Formula; Case; Functional; Quadrupolar coupling constant CQ for nitrogen-14 [MHz]; net unpaired spin inside the atomic Voronoi polyhedron [electrons]
w-AlN; Y-vacancy pair (Y_Al–V_Al), charge -2, spin 1/2, about Cs symmetry, nucleus: N with 4 Al at 1.88 to 1.91 Å, 2.88 Å from the atom with the most spin, mean of 2 alike; r2SCAN on HSE06 geometries; -0.07; 0.031
wurtzite GaN; Mg-Zn pair (Mg_Ga–Zn_Ga), charge -1, spin 1/2, about C1 symmetry, nucleus: N with 2 Ga at 1.92 to 1.93 Å, 1 Zn at 2.06 Å and 1 Mg at 2.10 Å, with the most spin; r2SCAN on HSE06 geometries; 2.99; 0.473